Calculations on CrPtAl (P6₃/mmc, no. 194) with r²SCAN (remark: not the ground state) yield a volume per atom of 14.8 Å^3/atom.
With SevenNet-l3i5 (machine-learned potential), we obtain for TaNb₆Co₆ (R-3m, no. 166) a lowest optical phonon frequency at Γ (imaginary shown as negative) of 47.73 cm-1.
With PET-OMat-S (machine-learned potential), we obtain for Mn₃CoSn₄ (P4/mmm, no. 123) a volume per atom of 17.9 Å^3/atom.
With mBJ, we obtain for BeTe (F-43m) (+1.6% biaxial strain in the (111) plane) a harmonic mean of the directional hole effective masses of 0.340 m0.